| Compound | Case | Theory | Remark | Quadrupole coupling C_Q of ¹⁷O [MHz] |
|---|---|---|---|---|
| low-density non-crystalline InGaZnO4 (mass density 5.53 g/cm³) | O atom (bonded to 4 In; 3.01 Å from the defect) at interstitial H (charge +1; as a hydroxyl; nearest metals Zn at 2.5 Å, In at 2.6 Å, In at 2.6 Å, In at 2.7 Å and Ga at 2.9 Å) | LAK on r2SCAN geometries | such values missed their lab check; a learned potential made the glass | 1.98 |